the reaction Ru(CH2CHCHCH2)(PhEt)* → Ru(CH2CHCHCH2)* + PhEt* on Ru(10-15) precovered with 5.9 NH per nm² (1.69 nm² cell, PhEt: ethylbenzene) was studied in rev-vdW-DF2 (remark: this method missed its lab check on clean surfaces' barriers; the barrier may be far too high, as the path may not begin at the reactant's lowest pose; the layer rearranges into a higher form than its reference, and a lower one may exist; the search may have missed a lower arrangement of the layer; the clean surface's value is doubtful), where its difference in gas-referenced transition-state energy between the covered and clean surfaces (covered − clean) equals 2.49 eV.
Within r2SCAN+rVV10//rev-vdW-DF2, the dissociation of adsorbed CH$_3$CH$_2$I to adsorbed CH$_3$CHI and H on Ir(111) with 3.1 preadsorbed acetylacetonate ligands per nm² (1.61 nm² cell, acac: acetylacetonate) (remark: the same calculation in rev-vdW-DF2 missed its lab check on clean surfaces' barriers; the layer has a lower arrangement that the search missed; the layer rearranges into a higher form than its reference, and a lower one may exist; the search may have missed a lower arrangement of the layer; it binds differently on the clean surface; the clean surface's cell may differ in width) is found to have a difference in gas-referenced transition-state energy between the covered and clean surfaces (covered − clean) of 2.06 eV.
MoO$_2$F$_2$* dissociation to MoOF$_2$* + O* on Si/Mo(110) with 10.7 Si atoms/nm² (1.12 nm² cell) was studied in optB88-vdW//rev-vdW-DF2 (remark: the same calculation in rev-vdW-DF2 missed its lab check on clean surfaces' barriers; the barrier may be too high, as the path starts above the reactants' lowest state; the clean surface was searched harder than the layer), where its difference in gas-referenced transition-state energy between the covered and clean surfaces (covered − clean) equals 2.76 eV.